{"formula": "SrPdIn intermetallic", "sg": "P-6m2", "xc": "r2SCAN+SOC", "density of states within about 0.4 eV of the Fermi level [states/eV per atom]": 0.602}
{"formula": "MgHf12Al3", "sg": "P4/mmm", "case": "neutral Hf interstitial, 32-atom cell, from the pure elements", "xc": "r²SCAN", "formation energy [eV]": 5.05}